DFT results

| compound | space group | case | functional | remark | result | expt. |
|---|---|---|---|---|---|---|
| SnGa2Co2 | No. 164 | - | OFR2 | - | density of states within about 0.4 eV of the Fermi level 0.741 states/eV per atom | - |
| Al3PtTi2 | No. 194 | - | BEEF-vdW | - | density of states within about 0.4 eV of the Fermi level 0.891 states/eV per atom; spin polarisation near the Fermi level -7.70 %; largest spin moment on one atom 0.409 μB | - |
| Zn3RuZr2 | No. 166 | - | TM | - | density of states within about 0.4 eV of the Fermi level 0.878 states/eV per atom | - |
| TaS2 (tantalum(IV) sulfide) | No. 166 | Pt replacing Ta (Pt_Ta), 12.5% Pt | HSE06 | - | density of states within about 0.4 eV of the Fermi level 0.388 states/eV per atom | - |
| alpha-iron disilicide | - | Ru replacing Fe (Ru_Fe), 1 in 8 | r²SCAN+rVV10 | - | density of states within about 0.4 eV of the Fermi level 0.381 states/eV per atom | - |
| ReMo2S5Te | No. 8 | Sb replacing Te (Sb_Te), 1 in 4 | r²SCAN+D3(BJ) | - | density of states within about 0.4 eV of the Fermi level 0.255 states/eV per atom | - |
| BaMgPt2In | I-4m2 | Cd substituting for In, 1 in 5 | HSE12 | - | density of states within about 0.4 eV of the Fermi level 0.374 states/eV per atom | - |
| Ta2PtS6 | No. 12 | - | rev-vdW-DF2 | - | density of states within about 0.4 eV of the Fermi level 0.149 states/eV per atom | - |
| A15 SnV3 | No. 223 | Ti replacing Sn (Ti_Sn), 25% Ti | vdW-DF3-opt2 | - | density of states within about 0.4 eV of the Fermi level 1.230 states/eV per atom | - |
| MoSiGe | No. 65 | - | PBEsol | - | density of states within about 0.4 eV of the Fermi level 0.182 states/eV per atom | - |
| Cu3LaO4 | No. 223 | Fe replacing Cu (Fe_Cu), 1 in 12 | r²SCAN | doubtful | density of states within about 0.4 eV of the Fermi level 0.290 states/eV per atom; spin polarisation near the Fermi level 42.99 %; net spin moment of the cell 0.251 μB | - |
| Ga4InCuO8 | No. 216 | - | PBEsol | - | density of states within about 0.4 eV of the Fermi level 0.468 states/eV per atom; spin polarisation near the Fermi level -12.17 %; largest spin moment on one atom 0.098 μB | - |
| Mo2TiSe6 | No. 156 | - | HISS | - | density of states within about 0.4 eV of the Fermi level 0.074 states/eV per atom | - |
| Cu6Pt | No. 2 | - | PBEsol | - | density of states within about 0.4 eV of the Fermi level 0.353 states/eV per atom | - |
| Ga3NiIr4Y2 | No. 21 | Fe replacing Ir (Fe_Ir) (site 1 of 3), 1 in 12 | PBEsol | - | density of states within about 0.4 eV of the Fermi level 0.676 states/eV per atom; spin polarisation near the Fermi level -4.69 %; net spin moment of the cell 1.96 μB; largest spin moment on one atom 2.230 μB | - |
| AlY3C3 | No. 51 | - | r²SCAN+SOC | - | density of states within about 0.4 eV of the Fermi level 0.289 states/eV per atom | - |
| CoNi3 | No. 194 | - | HSE12s | doubtful: the cell isn't fully relaxed | density of states within about 0.4 eV of the Fermi level 0.332 states/eV per atom; spin polarisation near the Fermi level -25.89 %; largest spin moment on one atom 2.182 μB | CoNi3 (Fm-3m): ordered moment 1.9 μB (for Co, neutron diffraction) |
| Nb4W3C3N4 | P3m1 | Zr substituting for W (site 3 of 3), 8.33% Zr | r²SCAN | - | density of states within about 0.4 eV of the Fermi level 0.214 states/eV per atom | - |
| half-Heusler PdMgSb | No. 216 | Sn replacing Sb (Sn_Sb), 12.5% Sn | r²SCAN+SOC | - | density of states within about 0.4 eV of the Fermi level 0.358 states/eV per atom | - |
| GdCa2O3 | No. 12 | Hf replacing Ca (Hf_Ca), 1 in 8 | PBEsol | - | density of states within about 0.4 eV of the Fermi level 0.378 states/eV per atom; spin polarisation near the Fermi level 0.08 %; net spin moment of the cell 0.222 μB; largest spin moment on one atom 6.854 μB | - |
| W8LaC9 | No. 160 | far pair | HSE06 | - | density of states within about 0.4 eV of the Fermi level 0.279 states/eV per atom | - |
| WTaSSe3 | No. 187 | - | OFR2 | - | density of states within about 0.4 eV of the Fermi level 0.398 states/eV per atom | - |
| Fe3VZr2 | No. 166 | - | LDA | - | density of states within about 0.4 eV of the Fermi level 1.200 states/eV per atom; spin polarisation near the Fermi level -10.44 %; largest spin moment on one atom 1.315 μB | - |
| AgInSe2 (silver indium diselenide) | No. 166 | Bi replacing Se (Bi_Se), 1 in 26 | PBEsol | - | density of states within about 0.4 eV of the Fermi level 0.331 states/eV per atom | - |
| CoFeTi2Sb2 | No. 115 | neutral Co-on-Fe antisite defect (Co_Fe), 24-atom cell | r²SCAN | - | density of states within about 0.4 eV of the Fermi level 0.296 states/eV per atom; spin polarisation near the Fermi level -72.76 %; net spin moment of the cell 3 μB; largest spin moment on one atom 1.928 μB | - |
| Ga2Sr5Sb | No. 69 | neutral vacancy on the Sr sublattice (V_Sr) (14-fold site), 32-atom cell | optB86b-vdW | - | density of states within about 0.4 eV of the Fermi level 0.836 states/eV per atom | - |
| CoRu5 | No. 155 | neutral vacancy on the Ru sublattice (V_Ru) (next to 2 Co and 10 Ru), 24-atom cell | PBEsol | - | density of states within about 0.4 eV of the Fermi level 1.058 states/eV per atom; spin polarisation near the Fermi level -1.38 % | - |
| Ga3Zn3Hf | No. 166 | Cd replacing Ga (Cd_Ga), 1 in 12 | r²SCAN+SOC | - | density of states within about 0.4 eV of the Fermi level 0.307 states/eV per atom | - |
| W2Ta2S3Se5 | No. 8 | - | rev-vdW-DF2 | - | density of states within about 0.4 eV of the Fermi level 0.384 states/eV per atom | - |
| Al5N4P | No. 119 | neutral vacancy on the P sublattice (V_P), 50-atom cell | HISS | - | density of states within about 0.4 eV of the Fermi level 0.113 states/eV per atom | - |
| NpSi2 (neptunium disilicide) | No. 15 | - | r²SCAN | doubtful: the cell isn't fully relaxed | density of states within about 0.4 eV of the Fermi level 0.696 states/eV per atom; largest spin moment on one atom 3.730 μB | - |
| ordered Ge0.125Si0.875 | No. 166 | B replacing Si (B_Si) (next to 6 Si), 1 in 28 | MN12-SX | - | density of states within about 0.4 eV of the Fermi level 0.397 states/eV per atom | - |